{"formula": "thenardite-type cadmium orthosilicate", "xc": "the study of doping limits (r²SCAN, against HSE06's band edges)", "n-type doping limit below the conduction-band bottom [eV]": -0.88}
{"formula": "Sc8Te", "sg": "No. 139", "case": "(110) slab", "xc": "DFT (r2SCAN)", "remark": "on the Sc2Te side of (110), with the saddle 0.32 eV below the gas", "barrier to splitting gaseous NH3 in r2SCAN [eV]": 0.00}
{"formula": "Ti3AlO", "sg": "Cmcm", "xc": "DFT (r2SCAN)", "shear modulus [GPa]": 88, "Young's modulus [GPa]": 223}
{"formula": "rock-salt MnO", "sg": "Fm-3m", "case": "(100) surface", "xc": "DFT (r2SCAN)", "adsorption energy of CO by r2SCAN [eV]": -0.32, "adsorption energy of H2O by r2SCAN [eV]": -0.54, "adsorption energy of CO less that of H2O by r2SCAN [eV]": 0.22}
{"formula": "CaThSb2", "sg": "R-3m", "xc": "r²SCAN+rVV10", "magnetic moment [μB/atom]": 0.00}
{"formula": "pyrochlore Mn2Y2O7", "xc": "r²SCAN+U+rVV10", "formation energy [eV/atom]": -2.92}
{"formula": "TlCsSe", "sg": "No. 129", "xc": "G0W0 with spin-orbit coupling", "calculated band gap [eV]": 1.97}
{"formula": "TaLiTeO6", "sg": "No. 146", "xc": "DFT-PBEsol", "volume [Å³/atom]": 11.4}
{"formula": "TiTe5", "sg": "Cmcm", "case": "(041) surface", "xc": "optB86b-vdW", "surface energy [J/m2]": 0.26}
{"formula": "Ca5MnO6", "sg": "C2/m", "xc": "r²SCAN+U", "volume [Å³/atom]": 13.3}
{"formula": "FeTeSe", "sg": "No. 198", "xc": "r²SCAN+rVV10", "shear modulus [GPa]": 95, "Young's modulus [GPa]": 223}
{"formula": "PrTlS2", "sg": "No. 166", "xc": "hybrid DFT (HSE06)", "remark": "without spin-orbit coupling", "complexity factor of the holes in HSE06": 1.0, "hole mass in HSE06, in the lightest direction [mₑ]": 0.22, "hole mass in HSE06, in the heaviest direction [mₑ]": 0.45, "least vertical distance from the holes' band to the next, near its edge, in HSE06 [eV]": 1.23, "assured complexity factor of the holes in HSE06": 1.0, "assured density-of-states mass of the holes in HSE06 [mₑ]": 0.34}